Calculated properties

Calculations on the (11-20) surface of Pb3CdS2Se2 in R-3m (6.2 Å film) with HSE yield an EA of 4.20 eV.

Calculations on a 2D slab of CoSeBr in No. 12 (4 layers) with HSE yield an EA of 4.38 eV.

Calculations on the (110) surface of LaCoPdP2 in P4/nmm (8.2 Å film) with r²SCAN yield a WF of 3.95 eV.

With PET-OMat-S (machine-learned potential), we obtain for the Ba-Co-Ga compound BaCoGa6 in No. 123 a bulk modulus B of 60 GPa.

Calculations on a neutral vacancy on the Ga sublattice (VGa) (site 1 of 3) in scandium indium gallium nitride (Sc2In3Ga3N8) in No. 8 (32-atom cell) with SCAN+rVV10 (remark: doubtful: the cell, or its vacuum, may be too small for this result) yield a net magnetic moment of the simulation cell (spin only) of 0.999 Bohr magnetons and a largest atomic spin magnetic moment of 0.338 Bohr magnetons.

With r²SCAN, we obtain for Ni replacing Zn (NiZn) (site 1 of 2) in magnesium cadmium zinc oxide (Mg3Cd2Zn2O7) in No. 8 (1 in 6) a net magnetic moment of the simulation cell (spin only) of 2 Bohr magnetons and a largest atomic spin magnetic moment of 1.644 Bohr magnetons.

With GGA-PBEsol, we obtain for the Mn-Ga compound MnGa3 in No. 69 (remark: doubtful: two programs disagree under PBEsol) a Poisson's ratio (Voigt–Reuss–Hill average) of 0.350 and a speed of sound (longitudinal, polycrystalline) of 4.446 km/s.

Calculations on As replacing O (AsO) (5-fold site) in barium lanthanum niobium oxide (Ba2LaNbO6) in No. 12 (1 in 24) with r²SCAN yield a net magnetic moment of the simulation cell (spin only) of 1 Bohr magnetons and a largest atomic spin magnetic moment of 0.455 Bohr magnetons.

Calculations on a neutral vacancy on the Au sublattice (VAu) in La-Pd-Au compound La5Pd2Au in No. 140 (32-atom cell, from the pure elements) with r²SCAN yield an E_f of 2.32 eV.

With DD-r2SCANH, we obtain for vanadium replacing Hf (site 1 of 2) in hafnium zirconium oxide (Hf3ZrO8) in No. 12 (1 in 12) a calculated largest eigenvalue gap in the neighborhood of the Fermi level of 4.120 eV, a calculated energy gap between occupied and unoccupied states of 4.120 eV, a net magnetic moment of the simulation cell (spin only) of 1 Bohr magnetons and a largest atomic spin magnetic moment of 0.893 Bohr magnetons.

Calculations on P replacing Si (PSi) (site 4 of 5) in Si5C7 in No. 25 (1 in 20) with GFN1-xTB (tight binding) yield an electronic density of states near the Fermi level (within about 0.4 eV) of 0.115 states/eV per atom.

Calculations on Nb2W3Mo4 in P-3m1 with GGA-PBEsol yield a cell volume per atom of 15.9 Å³ per atom.